Within hybrid DFT (HSE06), a $\mathrm{Zn_{i}}$ center in MgAl$_{2}$O$_{4}$ spinel (Fd$\bar{3}$m, cubic) (remark: a lower state may be missing; a charge may not be stable; a further charge may be stable; this method missed its lab check) is found to have a lowest value of q among the stable charge states of -2 e.

Within hybrid DFT (HSE06), a $\mathrm{Se_{F}}$ center in rhombohedral AlF$_{3}$ (remark: not checked against measurements) is found to have a lowest value of q among the stable charge states of -1 e.

Within r2SCAN with HSE06 band edges, a $\mathrm{Fe_{i}}$ center in Zn$_{4}$SeS$_{3}$ (P$\bar{4}$3m, cubic) (an ordered alloy) (remark: a lower state may be missing; a further charge may be stable) is found to have a lowest value of q among the stable charge states of 0.00 e.

Within hybrid DFT (HSE06), a $\mathrm{Sr_{Hf}}$ center in monoclinic HfO$_{2}$ (remark: a further charge may be stable) is found to have a lowest value of q among the stable charge states of -2 e.

Within r2SCAN with HSE06 band edges, interstitial Fe in HfSiO4 (I41/amd) (remark: a lower state may be missing) is found to have a lowest value of q among the stable charge states of -2 e.

A $\mathrm{W_{Si}}$ center in Si$_{2}$CN$_{4}$ (Aea2, orthorhombic) was studied in r2SCAN with HSE06 band edges (remark: a charge may not be stable; the carriers may be the host's own), where its lowest value of q among the stable charge states equals -4 e.

Within DD-RSH-CAM, a $\mathrm{As_{Ga}}$ center in GaAlSb$_{2}$ (P$\bar{4}$m2, tetragonal) (an ordered alloy) is found to have a lowest value of q among the stable charge states of 0.00 e.

Within r2SCAN with HSE06 band edges, interstitial Pt in zinc-blende GaP (F-43m) (remark: a lower state may be missing; a further charge may be stable) is found to have a lowest value of q among the stable charge states of 0.00 e.

Within hybrid DFT (HSE06), a $\mathrm{Ni_{i}}$ center in rhombohedral Bi$_{2}$Te$_{3}$ (remark: a lower state may be missing; a further charge may be stable; this method missed its lab check) is found to have a lowest value of q among the stable charge states of 0.00 e.

A $\mathrm{Bi_{Se}}$ center in wurtzite CdSe was studied in r2SCAN+rVV10 with HSE06 band edges (remark: this method missed its lab check), where its lowest value of q among the stable charge states equals -1 e.

Within DD-RSH-CAM, a $\mathrm{Li_{Sr}}$ center in Aurivillius-phase SrBi$_{2}$Ta$_{2}$O$_{9}$ (Cmc2$_{1}$, orthorhombic) (remark: this method missed its lab check) is found to have a lowest value of q among the stable charge states of -1 e.

Interstitial C in Mg3CdTe4 (P-43m) (an ordered alloy) was studied in hybrid DFT (HSE06) (remark: a lower state may be missing; this method missed its lab check), where its lowest value of q among the stable charge states equals -2 e.

Within hybrid DFT (HSE06), interstitial Pt in zinc-blende AlP (F-43m) (remark: a lower state may be missing; this method missed its lab check) is found to have a lowest value of q among the stable charge states of 0.00 e.

Within DD-RSH-CAM, a $\mathrm{Ta_{Si}}$ center in β-Si$_{3}$N$_{4}$ (remark: the carriers may be the host's own; a charge may not be stable; this method missed its lab check) is found to have a lowest value of q among the stable charge states of -5 e.

A $\mathrm{Er_{Mo}}$ center in α-MoTe$_{2}$ was studied in r2SCAN+rVV10 with HSE06 band edges (remark: a charge may not be stable; this method missed its lab check), where its lowest value of q among the stable charge states equals -3 e.

Within hybrid DFT (HSE06), a $\mathrm{Ru_{i}}$ center in Ga$_{7}$AlAs$_{8}$ (F$\bar{4}$3m, cubic) (an ordered alloy) (remark: a lower state may be missing; this method missed its lab check) is found to have a lowest value of q among the stable charge states of 0.00 e.

Within DD-RSH-CAM, a $\mathrm{Li_{Sc}}$ center in ScAl$_{7}$N$_{8}$ (Cm, monoclinic) (an ordered alloy) (remark: a further charge may be stable) is found to have a lowest value of q among the stable charge states of -2 e.

A $\mathrm{Pt_{i}}$ center in rutile MgF$_{2}$ (P4$_{2}$/mnm, tetragonal) was studied in DD-RSH-CAM (remark: a further charge may be stable; a lower state may be missing; this method missed its lab check), where its lowest value of q among the stable charge states equals -2 e.

Within r2SCAN with HSE06 band edges, a $\mathrm{Fe_{i}}$ center in rutile GeO$_{2}$ (remark: a lower state may be missing; a further charge may be stable) is found to have a lowest value of q among the stable charge states of 0.00 e.

A $\mathrm{Nb_{Pb}}$ center in Pb$_{2}$ZrTiO$_{6}$ (R3m, rhombohedral) (on the 3a site with 9 O neighbours at a mean 2.77 Å) was studied in DD-RSH-CAM, where its lowest value of q among the stable charge states equals -1 e.

Within DD-RSH-CAM, a $\mathrm{Sr_{Si}}$ center in Si$_{2}$ON$_{2}$ (Cmc2$_{1}$, orthorhombic) (remark: a further charge may be stable) is found to have a lowest value of q among the stable charge states of -2 e.

Within DD-RSH-CAM, Ba on Zn's site in MgZnO2 (Pmc21) (an ordered alloy) (remark: a further charge may be stable) is found to have a lowest value of q among the stable charge states of 0.00 e.

Within r2SCAN+rVV10 with HSE06 band edges, a $\mathrm{Pd_{Sb}}$ center in BiSbTe$_{3}$ (P2/m, monoclinic) (an ordered alloy) (remark: a charge may not be stable; this method missed its lab check) is found to have a lowest value of q among the stable charge states of -3 e.

Within hybrid DFT (HSE06), Fe on Sc's site in cubic Sc2O3 (Ia-3) (on the 8a site with 6 O neighbours at a mean 2.12 Å) (remark: this method missed its lab check) is found to have a lowest value of q among the stable charge states of -1 e.